* (0001)-oriented epsilon-Fe surface, 3.8 Å slab: DFT-PBE (remark: doubtful) surface energy 2.75 J/m²; vs lab value: Fe (Im-3m): mean surface energy 2.1 J/m² (generally measured just below the melting point)
* orthorhombic WTi in Cmmm, orthorhombic: DFT-PBE lattice constant a 3.173 Å, lattice constant b 4.542 Å, lattice constant c 4.487 Å
* orthorhombic CsI3 in Pnma, orthorhombic: HSEsol calculated gap between filled and empty levels 2.716 eV
* (010)-oriented orthorhombic AlGaInAs3 surface in Imm2, orthorhombic, 6.2 Å slab: PET-OMat-S (machine-learned potential) surface energy 0.59 J/m²